First-principles data

Task: estimate the transition-state theory on optB88-vdW//r2SCAN+rVV10 (no better than guessing on published processes) result for the initial uptake of methoxo(methyl)bis(methylcyclopentadienyl)hafnium with no inhibitor on adsorbate-free W(110) against non-crystalline Si3N4 with 4.3 NH2 and 4.3 NH per square nanometre (precursor partial pressure 10 Pa) (remark: r2SCAN+rVV10 missed its lab check on sticking probabilities; first steps on ideal surfaces, not a film's selectivity; one patch of a glass that a learned potential made; the slab has a lower form; this approach missed its lab check on selectivity; uptake on W(110) may be too high).
Answer: log10 of the uptake selectivity for W(110) over Si3N4 (ratio of rates) at 150 °C 6.7, log10 of the uptake selectivity for W(110) over Si3N4 (ratio of rates) at 250 °C 7.1 and log10 of the uptake selectivity for W(110) over Si3N4 (ratio of rates) at 350 °C 7.4